Simulation summary

r2SCAN on HSE06 geometries predicts that a nitrogen substitutional on oxygen paired with an indium vacancy in monoclinic InGaZnO4 (P2/m) (Ga and Zn ordered in rows, charge 0, spin 1, on the In site with 6 O at a mean 2.19 Å and the O site with 1 Ga and 3 In at a mean 2.15 Å, about C1 symmetry, nucleus: Zn with 4 O at 1.94 to 2.19 Å and 1 N at 2.13 Å, 2.13 Å from the atom with the most spin) (remark: the isotropic part lacks core polarization) has an isotropic hyperfine coupling constant of ⁶⁷Zn of 25.6 MHz and a ⁶⁷Zn anisotropic hyperfine constant b (A∥ = a + 2b) of 3.26 MHz.
HSE06 predicts that a platinum substitutional on zinc in wurtzite ZnO (P63mc) (charge +1, spin 1/2, about Cs symmetry, nucleus: Zn with 4 O at 1.95 to 2.03 Å, 3.07 Å from the atom with the most spin) (remark: rough, as it's sensitive to the k-mesh; the isotropic part lacks core polarization) has an isotropic hyperfine coupling constant of ⁶⁷Zn of -5.20 MHz and a ⁶⁷Zn anisotropic hyperfine constant b (A∥ = a + 2b) of 0.16 MHz.